{"compound": "ZrRh₂Si₂", "space_group": "I4/mmm", "method": "r2SCAN", "shear modulus of elasticity [GPa]": 104, "E [GPa]": 266}
{"compound": "TbFeSi₂", "space_group": "Cmcm", "method": "PBE", "shear modulus of elasticity [GPa]": 79.1, "E [GPa]": 195}
{"compound": "Y₂Ni₂Ga", "space_group": "Immm", "method": "r2SCAN", "shear modulus of elasticity [GPa]": 37, "E [GPa]": 99}
{"compound": "NaGdHg₂O₄", "space_group": "C2/c", "method": "r2SCAN", "shear modulus of elasticity [GPa]": 17, "E [GPa]": 46}